According to r²SCAN+U, the BiMnVO5 (010) surface in P-1 (outermost layer O, subsurface V) has a specific surface energy of 0.65 J/m^2. At the HSE06 level, the (001) surface of BaBi2S4 in Cmcm (ending in S over Bi, from the bulk band edges) shows a valence band maximum below the vacuum level of 5.94 eV. According to r2SCAN, the LaRhSi3 (001) surface in I4mm (outermost layer La, subsurface Si and, on the other side, outermost layer Rh, subsurface 2 Si) has an average surface energy of 1.61 J/m^2 and an average tensile surface stress (τ_11 + τ_22)/2 of 1.0 N/m. According to HSE06, a substitutional Br impurity at the Te site (Br_{Te}) in CaTe2 in Pa-3 has a transition level ε(+/0) measured from the VBM of 0.99 eV, a transition level ε(+/0) measured down from the CBM of 1.60 eV, a transition level ε(0/−) measured from the VBM of 1.26 eV and a transition level ε(0/−) measured down from the CBM of 1.33 eV. According to DD-RSH-CAM, a substitutional F impurity at the S site (F_{S}) in 15R-zinc sulphide (Wyckoff position 3a (0, 0, 0.58)) has a transition level ε(+/−) measured from the VBM of 3.14 eV and a transition level ε(+/−) measured down from the CBM of 1.00 eV. According to r²SCAN with HSE06 band edges, Sn on In's site in AuInS in P21/c has a transition level ε(+/0) measured from the VBM of 1.37 eV and a transition level ε(+/0) measured down from the CBM of 0.02 eV. According to r²SCAN with HSE06 band edges, a Cd-site vacancy (V_{Cd}) in Cd4ZnS5 in R3m (at (0, 0, 0.2) on Wyckoff site 3a, growth optimized to form this defect) (remark: further charges may be stable) has an E_form at the VBM (q = +4) of 1.10 eV, an E_form at the VBM (q = +3) of 1.35 eV, an E_form at the VBM (q = +2) of 1.29 eV, an E_form at the VBM (q = +1) of 2.09 eV, an E_form at the VBM (q = 0) of 2.52 eV and an E_form at the VBM (q = -1) of 3.11 eV. At the r²SCAN+rVV10 level, AlCl2F in Immm shows a single-layer strain on separation from the parent crystal of 0.0 %, a bulk interlayer spacing of 5.94 angstrom and a d_min (interlayer, atom to atom) of 3.68 angstrom. At the RPA+ on r²SCAN's orbitals level, Fe hopping between interstitial positions in ordered zinc-blende SiGe (q=0, unpaired electrons: 2) (remark: The search reached its limit of time before it had tried every likely hop, so a lower path is likelier than usual) shows a migration energy E_m for 3D transport of 0.72 eV. According to r2SCAN, LiPmSmZn in P4mm has a NN Sm–Zn separation of 3.10 angstrom, a NN Pm–Zn separation of 3.13 angstrom and a NN Li–Sm separation of 3.32 angstrom. At the r²SCAN+rVV10 with HSE06 band edges level, a substitutional Si impurity at the As site (Si_{As}) in barium hexafluoroarsenate in P1 (Wyckoff position 1a (0.9, 0.67, 0.74)) (remark: further charges may be stable) shows a zero-phonon line (ZPL) for electron capture at q = 0 of 3.67 eV, a relaxation energy E_rel (electron capture, initial charge 0) of 2.53 eV, a mean phonon energy E_ph for capture of an electron by the 0 charge state of 66 meV, a configuration-coordinate crossing-point barrier for electron capture by the 0 charge state of 0.13 eV, a PL band maximum ħω_max for radiative capture of a CBM electron in charge state 0 of 1.14 eV and a PL band width W(300 K) for electron capture by the 0 state of 1.04 eV. According to r²SCAN with HSE06 band edges, a Sr-site vacancy (V_{Sr}) in BaSr4Au2O8 in I4/mmm (remark: further charges may be stable) has a number of singly occupied orbitals in the -1 charge state of 1 and a number of singly occupied orbitals in the -2 charge state of 0.00. At the HSE06 level, the Ge-O pair (Ge_{La}–O_{i}) in hexagonal lanthana in P-3m1 shows an association energy (positive means attraction) for Ge_{La}⁺ + O_{i}⁺ → (Ge_{La}–O_{i})²⁺ of 0.30 eV, an association energy (positive means attraction) for Ge_{La}⁺ + O_{i}⁰ → (Ge_{La}–O_{i})⁺ of -0.05 eV and an association energy (positive means attraction) for Ge_{La}⁺ + O_{i}²⁻ → (Ge_{La}–O_{i})⁻ of 1.18 eV. At the r²SCAN with HSE06 band edges level, Mg on Tb's site in TbBi2O4Br in P4/mmm (in the growth that favours it most) (remark: further charges may be stable) shows an E_form at the VBM (q = +1) of 1.59 eV and an E_form at the VBM (q = -1) of 2.46 eV. According to r2SCAN, the Cd2Ge2AsP3 (001) surface in C2 (outermost layer half a plane of As, subsurface Cd, from the bulk band edges) has a valence band maximum below the vacuum level of 4.71 eV. According to r²SCAN+rVV10, the B1 thorium monoarsenide (111) surface (outermost layer half a plane of Th, subsurface As) has a change in distance of the outermost Th atoms from the slab midplane on relaxation of -0.38 angstrom. At the r²SCAN+rVV10 level, CaCd3Br8 in R-3m shows a layer thickness z_max − z_min from atomic coordinates of 3.17 angstrom, a single-layer strain on separation from the parent crystal of 0.0 %, a bulk interlayer spacing of 6.31 angstrom and a d_min (interlayer, atom to atom) of 3.87 angstrom. According to r2SCAN, a neutral B-site vacancy (V_{B}) in painite (CaAl9ZrO15(BO3)) (B-rich regime) has a formation energy without structural relaxation of 11.41 eV and a change in net magnetic moment of 1 Bohr magnetons. At the r²SCAN with HSE06 band edges level, antisite N on the Bi sublattice (N_{Bi}) in Mg3BiN in Pm-3m (defect formation energy minimized over growth conditions) shows a defect formation energy with E_F halfway between the VBM and CBM of 2.79 eV. At the r2SCAN level, a neutral Cu-site vacancy (V_{Cu}) in cupromolybdite (Cu3Mo2O9) (Wyckoff position 4a at (0, 0, 0), Cu-rich limit) shows a formation energy without structural relaxation of 3.99 eV and a change in net magnetic moment of 1 Bohr magnetons. According to HSE06, the Cl-Zn pair (Cl_{O}–Zn_{Cu}) in copper(I) oxide in Pn-3m (remark: the host may rearrange around Cl_O–Zn_Cu(-2); shallow levels aren't counted) has a minimum stable defect charge q of -2 e. According to r2SCAN, the Ti-vacancy pair (Ti_{Hf}–V_{Hf}) in monoclinic hafnia in P21/c (remark: the host may rearrange around Ti_Hf–v_Hf(-2); Ti_Hf–v_Hf can rearrange into a lower defect; the host may rearrange around v_Hf(-2)) has an association energy (positive means attraction) for Ti_{Hf}⁰ + V_{Hf}²⁻ → (Ti_{Hf}–V_{Hf})²⁻ of 0.55 eV. According to HSE06, the CsCoCl3·2H2O (100) surface in Pcca (outermost layer half a plane of CsCl, subsurface H, from the bulk band edges) has a valence band maximum below the vacuum level of 6.92 eV. At the r2SCAN level, the (101) surface of Sr2LaPt in P4/nmm (ending in half a plane of Sr over Pt) shows a change in distance of the outermost Sr atoms from the slab midplane on relaxation of 0.01 angstrom. At the r²SCAN with HSE06 band edges level, antisite Y on the Ga sublattice (Y_{Ga}) in yttrium gallium garnet in Ia-3d (at (0, 0, 0) on Wyckoff site 16a, growth optimized to form this defect) shows an E_form at the VBM (q = +1) of -0.21 eV and an E_form at the VBM (q = 0) of 0.59 eV. At the r²SCAN with HSE06 band edges level, antisite Sb on the S sublattice (Sb_{S}) in stephanite (Ag5SbS4) (Wyckoff position 4a (0, 0.48, 0.97)) shows a transition level ε(+/0) measured from the VBM of 0.19 eV, a transition level ε(+/0) measured down from the CBM of 1.37 eV, a transition level ε(0/−) measured from the VBM of 0.40 eV and a transition level ε(0/−) measured down from the CBM of 1.16 eV. At the r2SCAN level, a single manganese impurity atom in Yb5Pb3 in P63/mcm (remark: it replaces Yb) shows a solution energy at the solubility limit of 1.03 eV, a solute-induced volume change of -13.4 Å³ per solute atom and a solute magnetic moment of -4.5 Bohr magnetons. At the r²SCAN+U level, a neutral Mn vacancy in BaYMn2O5 in P4/mmm (Mn-rich) shows a formation enthalpy of 2.76 eV. At the r2SCAN level, the TaV4B6 (131) surface in Cmmm (outermost layer B, subsurface VB2) shows a scalar surface stress ½ Tr f (positive if tensile) of 3.7 N/m. At the HSE06 level, antisite Ga on the Zn sublattice (Ga_{Zn}) in ZnGa4As4S in R3m (remark: further charges may be stable) shows a transition level ε(+/−) measured from the VBM of 1.37 eV and a transition level ε(+/−) measured down from the CBM of 0.05 eV. At the r²SCAN+rVV10 with HSE06 band edges level, interstitial H in wurtzite CdS in P63mc shows a transition level ε(+/−) measured from the VBM of 1.96 eV and a transition level ε(+/−) measured down from the CBM of 0.27 eV. At the DD-RSH-CAM level, Te vacancy in HgCd2Te3 in Cmc21 (site 4a at 0 0.17 0.37) shows a transition level ε(2+/0) measured from the VBM of 0.68 eV, a transition level ε(2+/0) measured down from the CBM of 0.71 eV, a transition level ε(0/2−) measured from the VBM of 1.33 eV and a transition level ε(0/2−) measured down from the CBM of 0.07 eV.